First-principles data

transition-state theory on r2SCAN+rVV10 predicts that the reaction Hf(NEtMe)4 → Hf(NEtMe)3* + NEtMe* (Hf(NEtMe)4 = tetrakis(ethylmethylamido)hafnium) on bare Ru(0001) (1.01 nm² cell, gas at 10 Pa) (remark: this method missed its lab check on sticking probabilities; crowded by its periodic images; the product can fall back, so it assumes a further step that takes 1 s; with estimated vibrations) has a log10 of the net rate per site in s⁻¹ at 150 °C, ignoring competing reactions of -7.4, a log10 of the net rate per site in s⁻¹ at 250 °C, ignoring competing reactions of -6.0, a log10 of the net rate per site in s⁻¹ at 350 °C, ignoring competing reactions of -5.1 and a log10 of the net rate per site in s⁻¹ at 450 °C, ignoring competing reactions of -4.4.